With DFT-r2SCAN, we obtain for the magnesium zinc phosphide Mg2ZnP2 (space group P3m1) an electric field gradient Vzz at Zn of 2.68 ×10²¹ V/m², a Zn quadrupolar asymmetry parameter ηQ of 0.00, a Zn quadrupolar coupling constant CQ (absolute value) of 7.90 MHz and a highest pure quadrupole resonance frequency of zinc of 2.37 MHz. Calculations on AgIn2S3Cl (space group R-3m) with r²SCAN shifted to the HSE06 gap yield a long-wavelength limit of the optical refractive index n∞ of 2.42, an electronic part of the relative permittivity (εel) of 5.84, a refractive index at 589 nm of 2.64, a long-wavelength refractive-index anisotropy of 0.127, a birefringence Δn at 589 nm of 0.260 and a direct absorption onset at α = 1 μm⁻¹ of 2.18 eV. Calculations on C14H14BrNO4 (space group P2_1) with r²SCAN+rVV10 yield an electron effective mass of 26.00 m₀. With DFT-r2SCAN, we obtain for intermetallic RhInSn2 (space group Cmcm) an energy width ΔE of the hyperbolic window of 0.00 eV and an avg. Im ε_inter for λ from 800 to 2500 nm of 38. Calculations on GeTa2O6 (space group Cc) with DFT-r2SCAN yield an average QTAIM charge of Ge of 1.43 e, an average QTAIM charge of Ta of 3.04 e and an average QTAIM charge of O of -1.25 e. Calculations on Ca2MgPd3Ga4 (space group P-4m2) with DFT-r2SCAN yield a DOS at EF of 0.52 per eV per atom. With DFT-r2SCAN, we obtain for the zirconium aluminum telluride Zr6AlTe2 (space group P-62m) an incompressibility of 113 GPa. With DFT-r2SCAN, we obtain for the vanadium palladium silicide V6PdSi (space group Pm-3) a normalized volume derivative of the magnetic moment, (V/M)(dM/dV) of 2.60 and an incompressibility K of 206 GPa.